First-principles data

Within DD-RSH-CAM, a Bi dopant on a Si site (Bi<sub>Si</sub>) in sinoite (disilicon dinitride oxide) (remark: spin-orbit coupling matters here, and is left out; the host's gap may be too wide; this method missed its lab check) is found to have an E(+1/0) - E<sub>VBM</sub> of 3.02 eV, an E<sub>CBM</sub> - E(+1/0) of 5.08 eV, an E(0/-1) - E<sub>VBM</sub> of 3.58 eV, an E<sub>CBM</sub> - E(0/-1) of 4.53 eV, an E(-1/-4) - E<sub>VBM</sub> of 6.86 eV and an E<sub>CBM</sub> - E(-1/-4) of 1.25 eV.

Within HSE06, F on O's site in alpha-quartz SiO2 in P3221 (in its lowest form at each charge) (remark: not checked against measurements) is found to have a lowest principal value of the defect elastic dipole, q = +1, Fermi energy at the valence-band maximum (expansion positive) of -2.2 eV, a second-largest principal value of the elastic dipole tensor P<sub>ij</sub> at q = +1 with the Fermi level at the valence band edge (positive sign for expansion) of -0.2 eV and a maximum principal elastic dipole, charge +1, E<sub>F</sub> − E<sub>VBM</sub> = 0 (positive for expansion) of 0.6 eV.